At the HISS level, a chlorine dopant on a sulfur site (Cl(S)) (next to 2 Pd and 1 Pt) in PdPtS4 (C2/m) (site fraction 1/24) shows a calculated largest energy gap near the Fermi level of 0.514 eV, a calculated gap between the highest occupied and lowest unoccupied levels of 0.324 eV, a total magnetization of the cell of 1 μB and a max. atomic spin moment m_s of 0.294 μB.

According to DFT-HSE06, a hafnium dopant on a tantalum site (Hf(Ta)) (site 3 of 3) in Ru3Ta5 (P4/mmm) (site fraction 1/20) has a density of states within about 0.4 eV of the Fermi energy of 0.651 states/eV per atom.